EAM (force field) run on monoclinic FeCo3Pt (No. 11) finished: incompressibility = 178 GPa
MACE-MPA-0 (machine-learned potential) run on orthorhombic Ca2Pt2Ge (No. 43) finished: incompressibility = 65 GPa
PBEsol run on orthorhombic Ir5RhAl6 (No. 65) finished: incompressibility = 241 GPa
PBEsol run on trigonal CsNa2Bi (No. 164) finished: incompressibility = 12 GPa
PET-OMAD-S+D3(BJ) (machine-learned potential) run on monoclinic In5NP3As (No. 8) finished: incompressibility = 75 GPa
EAM (force field) run on Fe5Pt2PdNi2 (Pmmm) finished: incompressibility = 165 GPa
LDA run on trigonal RbCdSbCl6 (No. 149) (remark: doubtful: it relaxed to a cell whose proportions differ from the given one's by over 8%) finished: incompressibility = 31 GPa
rVV10 run on monoclinic ordered CdI0.25Br1.75 (No. 6) (remark: doubtful: it relaxed to a cell whose proportions differ from the given one's by over 8%) finished: incompressibility = 22 GPa
SevenNet-l3i5 (machine-learned potential) run on PdRuF6 (R-3) finished: incompressibility = 20 GPa
r²SCAN run on Ba3SrCa2Pd3Ag3 (C2) finished: incompressibility = 34 GPa
PBEsol run on tetragonal MnPdGa2 (No. 123) finished: incompressibility = 156 GPa
PBEsol run on tetragonal ordered Ga0.2Al0.8As (No. 119) finished: incompressibility = 72 GPa